Calculated properties

triclinic Au4SiGeO6 (space group P1) by PBEsol+D3(BJ) (remark: doubtful) -> hole eff. mass (directional harmonic avg.) 1.191 m_e
rhombohedral Sc4Sb3AsO12 (space group R3m) by HSE06 (remark: doubtful) -> hole eff. mass (directional harmonic avg.) 2.437 m_e
triclinic KInIBr2 (space group P1) by r2SCAN -> hole eff. mass (directional harmonic avg.) 0.690 m_e, mixing enthalpy with respect to R3 KInI3 and R3 KInBr3 3.579 meV/atom
triclinic Zn5CdB2P2O14 (space group P1) by r2SCAN -> hole eff. mass (directional harmonic avg.) 1.923 m_e, mixing enthalpy with respect to Cm Zn3BPO7 and Cm Cd3BPO7 0.002 meV/atom
triclinic SrAs2Se2S2 (space group P1) by r2SCAN (remark: doubtful) -> hole eff. mass (directional harmonic avg.) 1.299 m_e
TiP2O6F2 (space group P-3m1), sheet, 1 layer by r2SCAN -> hole eff. mass (directional harmonic avg.) 1.283 m_e
monoclinic Cs2Ag2TiTe4 (space group P2) by PBEsol -> hole eff. mass (directional harmonic avg.) 0.658 m_e
Janus SnSSe, atomically thin sheet, 1 layer thick by LDA -> hole eff. mass (directional harmonic avg.) 0.954 m_e
trigonal Pb2GeBr6 (space group P-31m) by vdW-DF3-opt1 -> hole eff. mass (directional harmonic avg.) 0.855 m_e
rhombohedral Sc2InGaO6 (space group R-3) by r2SCAN (remark: doubtful) -> hole eff. mass (directional harmonic avg.) 2.418 m_e
monoclinic CsTaAsPO8 (space group Cm) by PBEsol (remark: doubtful: two programs disagree under PBEsol) -> hole eff. mass (directional harmonic avg.) 4.069 m_e
trigonal CoS2O6F2 (space group P-3), atomically thin sheet, 2-layer stack by r2SCAN -> hole eff. mass (directional harmonic avg.) 5.403 m_e, maximum spin magnetic moment on a single atom 2.687 μB
rhombohedral WSeO6 (space group R-3) by EV93 -> hole eff. mass (directional harmonic avg.) 2.473 m_e
orthorhombic SrCaGeO4 (space group Cmcm) by TASK (remark: doubtful) -> hole eff. mass (directional harmonic avg.) 1.537 m_e
orthorhombic Ca2MnO4 (space group Pbam) by r2SCAN+rVV10 -> hole eff. mass (directional harmonic avg.) 2.207 m_e, maximum spin magnetic moment on a single atom 2.689 μB [expt.: Ca2MnO4 (K2NiF4 type): ordered moment = 2 μB (for Mn, neutron diffraction)]
monoclinic BiInTeS2 (space group Pm) by SCAN+rVV10 (remark: doubtful) -> hole eff. mass (directional harmonic avg.) 0.533 m_e